Computed values

PBEsol gives Pt₂Ni₂GeSi₃ (Pm) (under biaxial strain of -1.6% in the (001) plane) a lattice parameter a of 5.265 Å, a lattice parameter b of 3.449 Å, a unit-cell parameter c of 5.956 Å, a density of 10.20 g/cm3, a mean nearest-neighbor separation of 2.325 Å and a minimum distance from Pt to its nearest neighbors of 2.407 Å.